[LAK on r2SCAN geometries] amorphous In-Ga oxide (In:Ga = 3:1), In atom (neighbours O at 2.11, 2.13, 2.14, 2.18, 2.22 and 2.28 Å; nearest metal In at 3.16 Å; 2.71 Å from the defect) at interstitial H (charge +1; as a hydroxyl; nearest metals In at 2.4 Å, Ga at 2.7 Å, In at 2.7 Å, In at 2.8 Å and In at 2.9 Å) (remark: such values missed their lab check, which had only other elements; a learned potential made the glass): C_Q(¹¹⁵In) = 182 MHz, η (EFG) = 0.70
[r²SCAN] amorphous In-Ga oxide (In:Ga = 1:1), In atom (bonded to 5 O; 3.47 Å from the defect) at an O vacancy (charge 0; the missing O was bonded to 3 Ga; nearest metals Ga at 1.5 Å, Ga at 1.7 Å, Ga at 2.5 Å, In at 3.0 Å and Ga at 3.3 Å) (remark: such values missed their lab check, which had only other elements; a learned potential made the glass): C_Q(¹¹⁵In) = -201 MHz, η (EFG) = 0.70
[LAK on r2SCAN geometries] amorphous InGaZnO4, In atom (bonded to 6 O; 3.65 Å from the defect) at an O vacancy (charge +2; the missing O was bonded to 1 In, 1 Ga and 1 Zn; nearest metals Zn at 2.3 Å, In at 2.6 Å, Ga at 2.7 Å, Zn at 3.2 Å and In at 3.4 Å) (remark: such values missed their lab check, which had only other elements; a learned potential made the glass): C_Q(¹¹⁵In) = -127 MHz
[LAK on r2SCAN geometries] amorphous In-Zn oxide (In:Zn = 5:1), In atom (bonded to 6 O at 2.13 to 2.32 Å) (the higher in coupling of 2 such), defect-free, quenched sample 1 (remark: such values missed their lab check, which had only other elements; a learned potential made the glass): C_Q(¹¹⁵In) = -148 MHz